| compound | case | functional | remark | shortest bond from adsorbate Cl to surface Ru [Å] |
|---|---|---|---|---|
| SiMeCl3 adsorbed on bare Ru(0001) | coverage 0.99 per nm², intact | rev-vdW-DF2 | at best metastable, as a reacted form is lower in r2SCAN+rVV10 | 2.62 |